clean Cu(111), reaction [C5H7O2]* + HfI4 → I* + [C5H7O2]HfI3* at a full inhibitor layer of acetylacetone (enol) (bound by Hacac → C5H7O2* + ½ H2; 2.7 per nm²), surface cell area 1.48 nm², p = 10 Pa / transition-state theory on r²SCAN+rVV10 (remark: not checked against measurements; a product has no bond to the surface, and might desorb; from a constrained structure, not a true saddle; the top may be a constrained point on the way into the layer; with estimated vibrations) / log10 k$_r$ (reverse reaction, k$_r$ in s⁻¹) at 250 °C -14.3
clean TiN(100) surface, reaction InCp → In* + C5H5* (InCp = (cyclopentadienyl)indium), surface cell area 1.16 nm², p = 10 Pa / transition-state theory on r²SCAN+rVV10 (remark: this method missed its lab check on sticking probabilities; a lower path may exist) / log10 k$_r$ (reverse reaction, k$_r$ in s⁻¹) at 250 °C 4.0
bare Ru(0001), reaction RuO4 → RuO3* + O* at a full inhibitor layer of butylphosphonic acid (bound by BuPO3H2 → PC4H10O3* + ½ H2; 5.7 per nm²), less one molecule per cell,, 1.57 nm² cell, gas at 10 Pa / transition-state theory on optB88-vdW//r²SCAN+rVV10 (remark: not checked against measurements; from a constrained structure, not a true saddle; other bonds change too; the rate leaves out the wait in a deeper state, so may be far too fast; the reference layer relaxed to a lower form; the top may be a constrained point on the way into the layer; with estimated vibrations) / log10 k$_r$ (reverse reaction, k$_r$ in s⁻¹) at 250 °C -12.7 / lg of the reactive collision probability at the surface at 250 °C 0.0
clean Mo(110), reaction Mo(PhEt)2 → C16H19Mo* + H* (by C-H scission; Mo(PhEt)2 = bis(ethylbenzene)molybdenum) at a full inhibitor layer of acetic acid (bound by AcOH → C2H3O* + O* + ½ H2; 3.9 per nm²), less one molecule per cell,, surface cell area 1.54 nm², p = 10 Pa / transition-state theory on optB88-vdW//r²SCAN+rVV10 (remark: not checked against measurements; an unconfirmed saddle; the inhibitors move aside, over an unknown barrier; with estimated vibrations) / log10 k$_r$ (reverse reaction, k$_r$ in s⁻¹) at 250 °C 8.2 / lg of the reactive collision probability at the surface at 250 °C 0.0
a-HfO$_2$ (6.7 OH/nm²), reaction O-H* + MoCl5 → O-MoCl4* + HCl at a full inhibitor layer of acetic acid (bound by AcOH + OH* → C2H3O2* + H2O; 6.7 per nm²), less one molecule per cell,, surface cell area 1.19 nm², p = 10 Pa / transition-state theory on HSE06-D3(BJ)//r²SCAN+rVV10 (remark: not checked against measurements; a surface atom is drawn up, over an unknown barrier; from a constrained structure, not a true saddle; one patch of a glass that a learned potential made; other bonds change too; with estimated vibrations) / log10 k$_r$ (reverse reaction, k$_r$ in s⁻¹) at 400 °C -12.6
clean W(110), reaction Hf(NMe2)4 → C8H23HfN4* + H* (by C-H scission; Hf(NMe2)4 = tetrakis(dimethylamido)hafnium) at a full inhibitor layer of 2,2,6,6-tetramethyl-3,5-heptanedione (enol) (bound by Hthd → C11H19O2* + ½ H2; 1.3 per nm²), surface cell area 1.48 nm², p = 10 Pa / transition-state theory on r²SCAN+rVV10 (remark: not checked against measurements; other bonds change too; with estimated vibrations) / log10 k$_r$ (reverse reaction, k$_r$ in s⁻¹) at 250 °C 3.2
hydroxylated monoclinic ZrO$_2$ ($\bar{1}$11) surface with a bridging OH density of 4.5 nm⁻², reaction MoCl5 → MoCl4* + Cl* at a full inhibitor layer of acetic acid (bound by AcOH + OH* → C2H3O2* + H2O; 4.5 per nm²), surface cell area 1.33 nm², p = 10 Pa / transition-state theory on r²SCAN+rVV10 (remark: not checked against measurements; a higher saddle may lie on the way; a surface atom is drawn up, over an unknown barrier; an unconfirmed saddle; other bonds change too; with estimated vibrations) / log10 k$_r$ (reverse reaction, k$_r$ in s⁻¹) at 400 °C -1.5
a-SiO$_2$ (4.1 OH/nm²), reaction [C4H9O3P]H* + MoCl5 → [C4H9O3P]MoCl4* + HCl at a full inhibitor layer of butylphosphonic acid (bound by BuPO3H2 + OH* → PC4H10O3* + H2O; 3.4 per nm²), surface cell area 1.45 nm², p = 10 Pa / transition-state theory on r²SCAN+rVV10 (remark: not checked against measurements; a chelated product may be lower; an unconfirmed saddle; one patch of a glass that a learned potential made; the slab has a lower form; with estimated vibrations) / log10 k$_r$ (reverse reaction, k$_r$ in s⁻¹) at 400 °C 7.8
bare Co(0001), reaction MoO2Br2 → MoO2Br* + Br*, 0.84 nm² cell, gas at 10 Pa / transition-state theory on optB88-vdW//r²SCAN+rVV10 (remark: r2SCAN+rVV10 missed its lab check on sticking probabilities) / log10 k$_r$ (reverse reaction, k$_r$ in s⁻¹) at 250 °C 10.3
β-Si$_3$N$_4$(0001) with 6.0 × 10¹⁴ cm⁻² OH and 6.0 × 10¹⁴ cm⁻² NH, reaction O-H* + HfI4 → O-HfI3* + HI, surface cell area 1.50 nm², p = 10 Pa / transition-state theory on r²SCAN+rVV10 (remark: this method missed its lab check on sticking probabilities; a lower path may exist; the slab has a lower form) / log10 k$_r$ (reverse reaction, k$_r$ in s⁻¹) at 250 °C 3.7 / lg of the reactive collision probability at the surface at 250 °C -5.6
a-Al$_2$O$_3$ (7.2 OH/nm²), reaction MoCl5 → MoCl4* + Cl* at a full inhibitor layer of hexafluoroacetylacetone (enol) (bound by Hhfac + OH* → C5HO2F6* + H2O; 2.7 per nm²), surface cell area 1.11 nm², p = 10 Pa / transition-state theory on rev-vdW-DF2//r²SCAN+rVV10 (remark: not checked against measurements; a product has no bond to the surface, and might desorb; a surface atom is drawn up, over an unknown barrier; an unconfirmed saddle; one patch of a glass that a learned potential made; other bonds change too; the slab has a lower form; with estimated vibrations) / log10 k$_r$ (reverse reaction, k$_r$ in s⁻¹) at 400 °C -0.9